Simulation summary

## reaction Al(N(CH₃)₂)I2* → AlI₂* + N(CH₃)₂* on Al/Sc-terminated Al₃Sc(111)
rev-vdW-DF2 results
remark: this method missed its lab check
forward barrier Ea,fwd, referenced to the adsorbed reactant: 0.92 eV
energy of the activated complex relative to the reactant in the gas phase: -1.47 eV

## gaseous CrI
PBE0-D3(BJ) results
coordination bond length Cr-I, central atom to ligand: 2.542 Å
partial charge on the central Cr from IAO population analysis: 0.54 e
Bader partial charge on the Cr centre: 0.60 e

## a-GaZnO (Ga:Zn = 1:2), Ga atom (bonded to 4 O; 3.57 Å from the defect) at an O vacancy (charge 0; the missing O was bonded to 2 Ga and 2 Zn; nearest metals Ga at 1.6 Å, Ga at 1.7 Å, Zn at 2.6 Å, Zn at 2.8 Å and Zn at 3.3 Å)
LAK on r²SCAN geometries results
remark: such values missed their lab check; a learned potential made the glass; includes a lasting rearrangement of the glass
⁷¹Ga quadrupole coupling C_Q (eQV_zz/h): 18.2 MHz

## gaseous PFBr⁻, singlet, anion of: bromofluorophosphorus
ωB97M-V//ωB97X-D3(BJ) results
singlet–triplet electronic energy gap (ET − ES): 0.38 eV